A calcium substitutional on potassium (Ca_{K}) (site 1 of 2) in Cs3RbK2Sb2 (P3m1, #156) (1 in 8) was studied in r2SCAN meta-GGA (remark: doubtful: the moment doesn't fit the electron count, so bands are partly filled on this k-mesh), where its total magnetic moment per cell equals 0.750 μB and its largest on-site spin moment equals 0.098 μB. A molybdenum substitutional on zinc (Mo_{Zn}) in Ti2ZnN MAX phase (1 in 8) was studied in r2SCAN meta-GGA, where its cell parameter a equals 2.977 Å, its c-axis length equals 13.44 Å, its ⟨d⟩ from the doped site to its 12 NNs equals 2.885 Å and its volume change per atom equals -0.780 %. Within MS0, a neutral palladium-on-tin antisite (Pd_{Sn}) in Pd3AuSn2Sb6 (R-3, #148) (24-atom cell, from the pure elements) (remark: doubtful: it includes the strain energy of another functional's geometry) is found to have a formation enthalpy of 0.8 eV. Within DFT (PBEsol), the (10-10) surface of CoIn (P6/mmm) (10.4 Å film) is found to have an electronic density of states near the Fermi level (within about 0.2 eV) of 1.259 states/eV per atom and a largest on-site spin moment of 1.397 μB.